Relaxed structures from a DFT study of Sn on C's site at the 30° Shockley partial in C (Fd-3m)

They can include metastable forms and reference structures, such as a clean host or a free molecule. Learned potentials proposed many of the starting structures, and made any amorphous part.

The defect in the dipole's cell (C575Sn), relaxed in r2SCAN:
576
Lattice="13.4648 -12.3769 0.6472 12.7765 12.3769 -0.4994 0 0 10.0687" pbc="T T T"
C 7.864 4.337 -0.151
C 7.866 5.888 -0.164
C 10.815 3.849 -0.055
C 16.618 4.389 -0.076
C 12.26 5.908 -0.051
C 16.61 5.917 -0.087
C 9.336 6.421 -0.103
C 18.055 6.434 -0.129
C 9.351 7.977 -0.084
C 9.403 1.778 -0.024
C 13.771 1.803 0.01
C 10.848 2.307 -0.017
C 15.206 2.326 -0.013
C 15.178 3.864 -0.045
C 12.268 4.367 -0.044
C 13.714 6.422 -0.048
C 13.725 7.961 -0.031
C 10.833 8.484 -0.032
C 15.174 8.471 -0.042
C 10.899 10.031 0.032
C 15.2 10.01 -0.005
C 12.355 10.545 0.048
C 8.116 -0.295 0.132
C 12.392 -0.261 0.083
C 9.507 0.234 0.075
C 8.141 -1.855 0.205
C 16.788 -1.788 0.183
C 18.374 -4.37 0.309
C 6.736 -3.942 0.311
C 6.735 -2.456 0.302
C 5.281 -4.428 0.374
C 19.85 -3.843 0.379
C 19.829 -2.24 0.393
C 3.856 -1.861 0.469
C 21.399 -1.755 0.616
C 3.888 -0.283 0.561
C 2.508 0.25 0.625
C 2.63 1.814 0.743
C 25.892 -0.261 0.771
C 24.475 0.273 0.808
C 4.13 2.313 0.805
C 21.515 -0.205 0.873
C 4.16 3.859 0.864
C 21.67 2.398 0.996
C 21.682 3.918 1.01
C 5.644 4.351 0.978
C 7.124 6.435 1.047
C 20.231 1.913 1.114
C 8.61 3.831 1.142
C 18.786 4.418 1.11
C 18.782 5.935 1.106
C 6.027 -0.439 1.201
C 7.184 1.739 1.155
C 15.941 1.82 1.248
C 8.64 2.287 1.189
C 17.367 2.36 1.205
C 13.002 3.855 1.224
C 17.346 3.89 1.173
C 10.073 4.36 1.181
C 14.448 4.374 1.214
C 10.067 5.909 1.172
C 14.439 5.91 1.205
C 11.531 6.422 1.204
C 15.886 6.426 1.185
C 11.546 7.966 1.224
C 15.892 7.956 1.195
C 13.01 8.479 1.24
C 14.565 -0.252 1.332
C 18.885 -0.191 1.321
C 11.653 0.251 1.331
C 15.995 0.275 1.305
C 11.591 1.794 1.265
C 13.033 2.314 1.257
C 13.053 10.023 1.286
C 14.504 10.537 1.284
C 11.756 -10.536 1.388
C 13.21 -10.025 1.388
C 13.24 -8.483 1.43
C 14.701 -7.975 1.446
C 11.784 -4.375 1.45
C 13.227 -3.86 1.44
C 13.186 -2.317 1.408
C 10.283 -1.817 1.416
C 14.62 -1.799 1.401
C 10.224 -0.274 1.359
C 7.347 0.199 1.351
C 10.351 -7.955 1.471
C 10.353 -6.425 1.48
C 14.71 -6.431 1.464
C 11.799 -5.912 1.46
C 16.173 -5.922 1.495
C 16.16 -4.373 1.484
C 8.885 -3.882 1.495
C 17.623 -3.852 1.525
C 8.859 -2.346 1.463
C 17.583 -2.302 1.482
C 6.011 -1.91 1.55
C 19.057 -1.752 1.54
C 20.214 0.441 1.464
C 19.117 -6.459 1.62
C 7.456 -5.933 1.559
C 7.45 -4.415 1.555
C 20.596 -4.37 1.685
C 4.56 -3.916 1.657
C 4.576 -2.394 1.672
C 22.082 -3.869 1.803
C 4.74 0.211 1.794
C 22.12 -2.317 1.867
C 23.629 -1.817 1.931
C 1.79 -0.271 1.867
C 0.373 0.26 1.904
C 23.746 -0.251 2.045
C 22.361 0.284 2.107
C 4.865 1.762 2.059
C 22.392 1.861 2.198
C 6.386 2.242 2.303
C 6.385 3.817 2.286
C 20.958 4.429 2.291
C 7.858 5.912 2.341
C 19.502 2.458 2.361
C 19.501 3.943 2.353
C 7.86 4.346 2.357
C 16.619 4.393 2.44
C 16.61 5.92 2.431
C 9.33 6.428 2.411
C 18.057 6.435 2.388
C 9.342 7.984 2.432
C 18.114 0.3 2.528
C 9.394 1.774 2.495
C 13.772 1.804 2.526
C 18.089 1.863 2.457
C 10.844 2.305 2.501
C 15.206 2.327 2.503
C 10.813 3.847 2.461
C 15.179 3.866 2.472
C 12.267 4.366 2.473
C 12.26 5.907 2.465
C 13.715 6.422 2.469
C 13.728 7.962 2.484
C 10.821 8.488 2.482
C 15.18 8.474 2.474
C 10.863 10.034 2.533
C 15.216 10.015 2.509
C 13.917 -10.549 2.633
C 12.397 -0.26 2.598
C 16.719 -0.236 2.584
C 9.468 0.235 2.605
C 13.827 0.261 2.578
C 12.337 10.547 2.557
C 11.051 -10.01 2.673
C 15.388 -10.036 2.656
C 11.071 -8.472 2.709
C 15.423 -8.494 2.706
C 12.521 -7.965 2.699
C 12.526 -6.426 2.713
C 13.979 -5.915 2.717
C 9.615 -4.386 2.741
C 13.964 -4.374 2.707
C 11.052 -3.865 2.708
C 15.415 -3.858 2.718
C 11.018 -2.326 2.676
C 15.371 -2.314 2.677
C 8.118 -1.837 2.727
C 12.447 -1.805 2.652
C 16.818 -1.787 2.682
C 8.024 -0.304 2.66
C 16.898 -7.992 2.754
C 8.183 -6.434 2.794
C 16.908 -6.44 2.772
C 9.627 -5.916 2.751
C 18.38 -5.93 2.839
C 18.375 -4.365 2.82
C 6.717 -3.898 2.833
C 6.702 -2.355 2.824
C 5.279 -4.419 2.892
C 19.854 -3.836 2.888
C 19.851 -2.261 2.854
C 3.892 -1.86 2.983
C 21.402 -1.775 3.112
C 3.994 -0.303 3.065
C 2.556 0.245 3.124
C 20.269 0.436 3.171
C 25.875 -0.261 3.294
C 21.584 -0.219 3.322
C 24.454 0.271 3.33
C 2.642 1.809 3.254
C 4.135 2.306 3.316
C 4.163 3.856 3.377
C 20.255 1.908 3.537
C 21.678 2.401 3.491
C 21.686 3.92 3.52
C 5.644 4.35 3.492
C 18.786 4.418 3.635
C 18.782 5.935 3.63
C 7.122 6.435 3.56
C 18.957 -0.19 3.748
C 7.161 1.731 3.681
C 8.633 2.28 3.704
C 17.365 2.361 3.715
C 8.607 3.827 3.654
C 13.002 3.855 3.741
C 17.345 3.891 3.688
C 10.071 4.358 3.696
C 14.448 4.373 3.731
C 10.066 5.908 3.685
C 14.439 5.909 3.722
C 11.531 6.421 3.717
C 15.885 6.425 3.703
C 11.546 7.966 3.735
C 15.891 7.954 3.714
C 14.56 -0.252 3.85
C 11.657 0.251 3.84
C 15.986 0.275 3.822
C 11.593 1.794 3.781
C 15.938 1.821 3.764
C 13.033 2.315 3.773
C 13.01 8.479 3.751
C 13.054 10.023 3.791
C 14.507 10.537 3.791
C 11.749 -10.539 3.907
C 13.207 -10.026 3.907
C 13.238 -8.484 3.947
C 13.184 -2.318 3.918
C 10.285 -1.817 3.928
C 14.617 -1.799 3.907
C 10.231 -0.273 3.866
C 7.271 0.197 3.935
C 10.352 -7.954 3.986
C 14.7 -7.975 3.963
C 10.353 -6.424 3.997
C 14.709 -6.431 3.981
C 11.799 -5.912 3.977
C 16.173 -5.921 4.011
C 11.784 -4.375 3.967
C 16.16 -4.371 3.997
C 8.886 -3.882 4.006
C 13.226 -3.86 3.955
C 17.623 -3.848 4.032
C 8.861 -2.346 3.975
C 17.582 -2.293 3.973
C 19.069 -1.74 3.97
C 19.117 -6.459 4.133
C 7.456 -5.933 4.069
C 7.451 -4.416 4.062
C 20.591 -4.367 4.202
C 4.556 -3.919 4.18
C 4.566 -2.401 4.209
C 5.985 -1.907 4.161
C 22.077 -3.866 4.327
C 22.114 -2.312 4.385
C 23.617 -1.813 4.447
C 1.801 -0.272 4.37
C 4.66 0.217 4.377
C 0.382 0.26 4.407
C 5.971 -0.436 4.524
C 23.699 -0.247 4.576
C 22.257 0.303 4.633
C 4.844 1.77 4.587
C 22.357 1.86 4.715
C 6.378 2.252 4.822
C 6.382 3.815 4.802
C 20.961 4.421 4.806
C 7.867 5.884 4.845
C 19.533 2.358 4.871
C 19.521 3.9 4.865
C 7.864 4.336 4.866
C 16.61 5.917 4.948
C 9.335 6.421 4.924
C 18.055 6.434 4.906
C 9.35 7.979 4.946
C 18.182 0.348 5.005
C 9.402 1.778 5.009
C 13.771 1.803 5.043
C 18.103 1.859 4.952
C 10.848 2.307 5.016
C 15.205 2.326 5.019
C 10.814 3.849 4.977
C 15.178 3.865 4.989
C 12.268 4.367 4.99
C 16.618 4.389 4.957
C 12.259 5.908 4.982
C 13.713 6.422 4.986
C 13.725 7.961 5.001
C 10.831 8.485 4.992
C 15.174 8.471 4.991
C 10.895 10.032 5.033
C 15.2 10.01 5.028
C 13.92 -10.55 5.145
C 12.392 -0.261 5.116
C 16.742 -0.229 5.075
C 9.507 0.234 5.109
C 13.823 0.259 5.095
C 12.353 10.546 5.061
C 11.038 -10.015 5.191
C 15.39 -10.039 5.169
C 11.065 -8.475 5.226
C 15.424 -8.496 5.22
C 12.518 -7.967 5.216
C 12.525 -6.427 5.23
C 13.978 -5.916 5.233
C 13.964 -4.374 5.223
C 11.052 -3.865 5.226
C 15.414 -3.858 5.231
C 11.018 -2.325 5.193
C 15.356 -2.31 5.176
C 8.141 -1.855 5.24
C 12.45 -1.805 5.169
C 16.782 -1.785 5.169
C 8.116 -0.295 5.167
C 16.897 -7.996 5.269
C 8.181 -6.433 5.31
C 16.907 -6.443 5.287
C 9.626 -5.917 5.268
C 9.613 -4.385 5.259
C 18.368 -4.369 5.332
C 6.737 -3.942 5.346
C 6.736 -2.456 5.337
C 19.794 -2.228 5.299
C 18.377 -5.936 5.353
C 5.281 -4.428 5.409
C 19.834 -3.84 5.397
C 3.856 -1.861 5.503
C 21.398 -1.752 5.637
C 3.888 -0.284 5.595
C 2.507 0.249 5.658
C 25.89 -0.261 5.796
C 24.473 0.273 5.832
C 2.629 1.812 5.776
C 4.128 2.31 5.837
C 21.511 -0.207 5.905
C 4.157 3.853 5.896
C 21.668 2.398 6.024
C 21.681 3.918 6.041
C 5.641 4.344 6.008
C 20.23 1.91 6.148
C 18.787 4.415 6.144
C 18.782 5.933 6.14
C 7.14 6.391 6.052
C 6.027 -0.439 6.236
C 7.183 1.739 6.189
C 8.64 2.288 6.221
C 17.369 2.352 6.231
C 8.611 3.831 6.172
C 17.348 3.885 6.203
C 10.073 4.36 6.214
C 14.448 4.373 6.248
C 10.068 5.907 6.204
C 14.439 5.91 6.24
C 11.532 6.422 6.235
C 15.886 6.425 6.22
C 15.892 7.955 6.229
C 18.864 -1.628 6.288
C 18.838 -0.142 6.277
C 15.995 0.276 6.332
C 11.592 1.794 6.3
C 15.942 1.819 6.278
C 13.033 2.314 6.291
C 13.002 3.855 6.258
C 11.548 7.967 6.254
C 13.01 8.479 6.27
C 13.05 10.023 6.312
C 14.502 10.537 6.315
C 11.755 -10.536 6.417
C 13.21 -10.026 6.42
C 13.191 -2.317 6.439
C 17.52 -2.277 6.445
C 14.628 -1.797 6.426
C 10.225 -0.274 6.393
C 14.567 -0.252 6.362
C 7.347 0.199 6.385
C 11.654 0.251 6.366
C 13.24 -8.484 6.463
C 10.351 -7.955 6.504
C 14.7 -7.977 6.48
C 10.353 -6.425 6.514
C 14.709 -6.433 6.497
C 11.799 -5.912 6.494
C 16.17 -5.927 6.527
C 11.785 -4.375 6.484
C 16.16 -4.374 6.516
C 8.885 -3.882 6.529
C 13.23 -3.859 6.473
C 17.62 -3.853 6.545
C 8.86 -2.346 6.498
C 10.285 -1.817 6.451
C 20.206 0.432 6.482
C 19.113 -6.476 6.647
C 7.456 -5.934 6.593
C 7.45 -4.416 6.59
C 6.01 -1.91 6.584
C 20.61 -4.456 6.712
C 4.559 -3.916 6.692
C 4.575 -2.394 6.707
C 22.104 -3.883 6.847
C 4.739 0.21 6.828
C 22.22 -2.305 6.903
C 23.678 -1.819 6.935
C 1.789 -0.272 6.899
C 0.372 0.259 6.935
C 23.76 -0.244 7.07
C 22.381 0.315 7.134
C 4.865 1.76 7.093
C 22.399 1.874 7.224
C 6.386 2.241 7.338
C 6.385 3.813 7.321
C 20.959 4.428 7.325
C 19.503 2.452 7.397
C 19.502 3.94 7.388
C 7.864 4.339 7.393
C 7.868 5.893 7.379
C 9.337 6.42 7.447
C 18.057 6.433 7.423
C 9.394 1.777 7.53
C 18.089 1.861 7.494
C 10.845 2.305 7.535
C 15.209 2.325 7.537
C 10.813 3.848 7.496
C 15.18 3.864 7.506
C 12.267 4.366 7.508
C 16.621 4.387 7.474
C 12.26 5.908 7.5
C 16.611 5.917 7.465
C 13.714 6.423 7.503
C 9.357 7.975 7.471
C 13.727 7.963 7.518
C 10.833 8.485 7.517
C 15.179 8.474 7.508
C 15.212 10.015 7.543
C 12.4 -0.26 7.633
C 16.714 -0.23 7.618
C 9.468 0.237 7.64
C 13.831 0.259 7.612
C 18.105 0.309 7.559
C 13.774 1.803 7.56
C 10.887 10.032 7.572
C 12.346 10.545 7.592
C 13.915 -10.552 7.665
C 11.055 -10.005 7.705
C 15.384 -10.041 7.689
C 11.073 -8.47 7.742
C 15.419 -8.502 7.739
C 12.522 -7.963 7.733
C 12.527 -6.425 7.748
C 13.967 -4.373 7.742
C 11.054 -3.865 7.743
C 11.021 -2.326 7.71
C 15.376 -2.311 7.713
C 12.454 -1.805 7.686
C 16.812 -1.775 7.711
C 8.024 -0.303 7.695
C 16.888 -8.006 7.788
C 16.895 -6.465 7.806
C 8.183 -6.435 7.828
C 9.627 -5.917 7.786
C 13.98 -5.915 7.751
C 9.616 -4.386 7.775
C 15.42 -3.857 7.753
Sn 19.932 -2.221 7.787
C 8.118 -1.837 7.761
C 18.35 -5.973 7.872
C 5.279 -4.419 7.926
C 18.361 -4.438 7.865
C 6.717 -3.899 7.867
C 6.702 -2.355 7.858
C 19.857 -4.141 7.95
C 3.89 -1.86 8.017
C 3.992 -0.304 8.1
C 21.727 -1.669 8.231
C 2.554 0.244 8.159
C 20.282 0.426 8.228
C 25.88 -0.261 8.328
C 2.64 1.807 8.288
C 21.666 -0.164 8.378
C 24.464 0.272 8.366
C 4.134 2.303 8.351
C 4.16 3.85 8.413
C 21.682 2.404 8.528
C 5.643 4.342 8.531
C 20.256 1.905 8.575
C 21.687 3.92 8.555
C 7.14 6.396 8.626
C 7.161 1.732 8.717
C 8.633 2.282 8.742
C 8.607 3.828 8.695
C 17.347 3.886 8.727
C 10.072 4.357 8.733
C 18.786 4.416 8.671
C 10.068 5.905 8.724
C 18.782 5.934 8.665
C 15.885 6.424 8.737
C 15.89 7.953 8.748
C 18.925 -0.168 8.847
C 11.593 1.794 8.815
C 15.94 1.818 8.804
C 13.034 2.314 8.808
C 17.367 2.354 8.76
C 13.003 3.855 8.775
C 14.448 4.373 8.765
C 14.439 5.909 8.757
C 11.532 6.421 8.754
C 11.55 7.966 8.775
C 13.011 8.479 8.789
C 13.053 10.022 8.832
C 14.505 10.537 8.83
C 11.752 -10.536 8.942
C 13.208 -10.025 8.941
C 10.232 -0.272 8.901
C 14.565 -0.252 8.889
C 11.658 0.251 8.875
C 15.99 0.274 8.865
C 13.239 -8.483 8.982
C 10.354 -7.953 9.021
C 14.7 -7.976 8.998
C 10.354 -6.424 9.031
C 14.708 -6.432 9.017
C 11.8 -5.911 9.011
C 16.17 -5.926 9.047
C 11.786 -4.375 9.001
C 16.162 -4.374 9.037
C 8.886 -3.883 9.04
C 13.23 -3.859 8.991
C 8.861 -2.346 9.009
C 13.191 -2.317 8.957
C 10.286 -1.817 8.962
C 14.628 -1.798 8.951
C 7.271 0.198 8.97
C 7.456 -5.934 9.103
C 7.451 -4.416 9.097
C 17.626 -3.86 9.082
C 17.554 -2.286 9.065
C 19.115 -6.479 9.178
C 4.555 -3.919 9.214
C 4.565 -2.401 9.243
C 5.985 -1.907 9.195
C 20.604 -4.442 9.261
C 18.914 -1.654 9.28
C 22.098 -3.875 9.364
C 1.801 -0.273 9.406
C 4.66 0.216 9.412
C 0.383 0.259 9.444
C 22.209 -2.3 9.468
C 23.668 -1.818 9.526
C 5.971 -0.436 9.559
C 23.721 -0.241 9.626
C 4.844 1.77 9.623
C 22.288 0.333 9.683
C 22.369 1.874 9.759
C 6.383 3.815 9.843
C 20.961 4.42 9.843
C 6.379 2.251 9.86
C 19.533 2.359 9.913
C 19.521 3.901 9.901
C 18.103 1.859 10.019
C 16.746 -0.233 10.131
C 13.823 0.259 10.132
C 18.186 0.343 10.091
C 13.92 -10.55 10.181
C 11.044 -10.008 10.229
C 15.39 -10.039 10.205
C 11.018 -2.325 10.227
C 15.36 -2.311 10.242
C 12.45 -1.805 10.204
C 11.069 -8.472 10.262
C 15.424 -8.496 10.256
C 12.52 -7.965 10.251
C 16.898 -7.996 10.305
C 8.181 -6.433 10.345
C 12.526 -6.426 10.266
C 16.907 -6.443 10.325
C 9.626 -5.917 10.303
C 13.978 -5.916 10.269
C 9.613 -4.385 10.293
C 13.965 -4.374 10.26
C 11.052 -3.865 10.26
C 15.415 -3.858 10.273
C 18.379 -5.937 10.394
